{"compound": "Pt10InSn", "space_group": "C2/m, monoclinic", "method": "TPSS", "remark": "doubtful: it includes the strain energy of another functional's geometry", "ΔH_mix relative to Pt5In (C2/m) and Pt5Sn (C2/m) [meV per atom]": -2.963}